| compound | case | theory | remark | lattice thermal conductivity κL (300 K, 1e21 defects/cm³) [W m-1 K-1] |
|---|---|---|---|---|
| 3C-SiC | Na atom occupying a C lattice site, charge state +3, off-center Na, free-carrier scattering neglected | r2SCAN + T-matrix and Boltzmann transport | this method missed its lab check on dopants that give free carriers; the defect's scattering is probably a little low; rough, as it's largely extrapolated to long waves; rough, as an atom is too loosely held to be harmonic | 27.4 |